Simulation summary

a bilayer of BiTeBr (Te-Bi-Br from the bottom) on BiTeBr (Br-Bi-Te from the bottom) sliding from AcB CaB to AcB AbC stacking, sites lettered from the bottom, anions in capitals by rev-vdW-DF2 (remark: not checked against measurements; sensitive to the choice of valence shells) => formation energy of a shear domain wall within the FK model 0.560 eV/nm, tensile domain wall energy (Frenkel-Kontorova model) 0.923 eV/nm, tensile domain wall width (Frenkel-Kontorova model) 4.10 nm
0°-aligned GaS bilayer with one layer shifting laterally from AbbA BccB to AbbA CaaC registry, strain: -2% biaxial, stacking order: bottom → top, anions: uppercase by DFT-LDA (remark: not checked against measurements) => formation energy of a shear domain wall within the FK model 0.700 eV/nm, tensile domain wall energy (Frenkel-Kontorova model) 1.160 eV/nm, tensile domain wall width (Frenkel-Kontorova model) 7.74 nm